Calculated properties

When the initial uptake of tricarbonyl(trimethylenemethane)ruthenium after the inhibitor bis(dimethylamino)dimethylsilane (100 Pa; a full layer wherever it stays) on clean TiN(100) versus NH2/NH-terminated amorphous Si3N4 (4.3 and 4.3 nm⁻², respectively) (precursor at 10 Pa) is calculated with transition-state theory on rev-vdW-DF2//r²SCAN+rVV10 (no better than guessing on published processes) (remark: this method missed its lab check on sticking probabilities; first steps on ideal surfaces, not a film's selectivity; one patch of a glass that a learned potential made; the limits are for a further step that takes 1 s or no time; the slab has a lower form; this approach missed its lab check on selectivity; uptake on TiN(100) may be too low), the lower limit of the base-10 logarithm of the rate of uptake on TiN(100) relative to that on Si3N4 at 150 °C is 3.8, the lower limit of the base-10 logarithm of the rate of uptake on TiN(100) relative to that on Si3N4 at 250 °C is 0.6, the lower limit of the base-10 logarithm of the rate of uptake on TiN(100) relative to that on Si3N4 at 350 °C is -1.6, the upper bound on log10(r_TiN(100)/r_Si3N4) at 150 °C is 13.7, the upper bound on log10(r_TiN(100)/r_Si3N4) at 250 °C is 12.0 and the upper bound on log10(r_TiN(100)/r_Si3N4) at 350 °C is 9.7.